formula & space group & system & functional & remark & result \\
\hline
ScAuGa & P-62m & - & PET-OMAD-S (machine-learned potential) & - & min. optical phonon freq. at Γ (imag. as negative) 74.61 cm-1 \\
SnPb2MgTe3S & Pm, No. 6 & - & PET-MAD-S 1.6 (machine-learned potential) & - & min. optical phonon freq. at Γ (imag. as negative) 33.19 cm-1 \\
B2PAs & P3m1, No. 156 & (0001)-plane biaxial strain: -1.2% & DFT (PBEsol) & - & min. optical phonon freq. at Γ (imag. as negative) 170.1 cm-1; direction-averaged optical dielectric constant 9.491; long-wavelength index of refraction (isotropic average) 3.081; birefringence (ne − no) 0.137 \\
BaSi2 & P4332 & - & WC & - & min. optical phonon freq. at Γ (imag. as negative) 56.44 cm-1 \\
C24H12B2N4S4 & P-1, No. 2 & - & rVV10 & - & min. optical phonon freq. at Γ (imag. as negative) 36.67 cm-1 \\
VAsO5 & P4/nmm, No. 129 & - & SevenNet-0+D3(BJ) (machine-learned potential) & - & min. optical phonon freq. at Γ (imag. as negative) -81.26 cm-1 \\
Ti3Se & Cmcm & - & DFT (PBEsol) & - & min. optical phonon freq. at Γ (imag. as negative) 97.21 cm-1 \\
Ge2S3Se & Cm, No. 8 & - & rVV10 & - & min. optical phonon freq. at Γ (imag. as negative) 70.49 cm-1 \\
In4B2N3As3 & P3m1 & - & MACE-MPA-0 (machine-learned potential) & doubtful: it relaxed to a cell whose proportions differ from the given one's by over 8% & min. optical phonon freq. at Γ (imag. as negative) -84.79 cm-1 \\
SnAg2MgS4 & P-42m, No. 111 & - & DFT (PBEsol) & - & min. optical phonon freq. at Γ (imag. as negative) 18.43 cm-1 \\
IrTaTi2 & Ama2, No. 40 & - & PET-MAD-S 1.6 (machine-learned potential) & - & min. optical phonon freq. at Γ (imag. as negative) 102.6 cm-1 \\
K3NaAu2As2 & Pm & - & PET-OMAD-S (machine-learned potential) & - & min. optical phonon freq. at Γ (imag. as negative) 47.60 cm-1 \\
AlScO3 & R-3c, No. 167 & - & WC & - & min. optical phonon freq. at Γ (imag. as negative) -206.6 cm-1 \\
GaSrSiH & P3m1, No. 156 & (10-10)-plane biaxial strain: -2.4% & PET-MAD-S 1.6+D3(BJ) (machine-learned potential) & - & min. optical phonon freq. at Γ (imag. as negative) 139.2 cm-1 \\
TiCu2Al5 & I4/mmm & - & DFT (PBEsol) & - & min. optical phonon freq. at Γ (imag. as negative) 125.2 cm-1 \\
In5La4Te13 & Pbam, No. 55 & - & DFT (PBEsol) & - & min. optical phonon freq. at Γ (imag. as negative) -32.90 cm-1 \\
SnSe & - & sheet, +6% biaxial strain in its plane & DFT-LDA & - & min. optical phonon freq. at Γ (imag. as negative) 49.26 cm-1 \\
Hg4CdS5 & I-4, No. 82 & - & vdW-DF2 & - & min. optical phonon freq. at Γ (imag. as negative) 20.64 cm-1 \\
Mg6S5Se & C2/m, No. 12 & - & MACE-MPA-0 (machine-learned potential) & - & min. optical phonon freq. at Γ (imag. as negative) 120.9 cm-1 \\
CaCuBi & P63mc & - & SOGGA & - & min. optical phonon freq. at Γ (imag. as negative) 72.11 cm-1 \\
Ni2Pd3Co2 & R3m, No. 160 & - & EAM (force field) & - & min. optical phonon freq. at Γ (imag. as negative) 47.77 cm-1 \\
FePd4Ni4 & C2/m & - & SevenNet-l3i5 (machine-learned potential) & - & min. optical phonon freq. at Γ (imag. as negative) 31.30 cm-1 \\
Al4SbSe3 & I4/mmm & - & MACE-MPA-0 (machine-learned potential) & - & min. optical phonon freq. at Γ (imag. as negative) 38.17 cm-1 \\
Ti6CoPd & I4/mmm & - & EAM (force field) & - & min. optical phonon freq. at Γ (imag. as negative) 91.21 cm-1 \\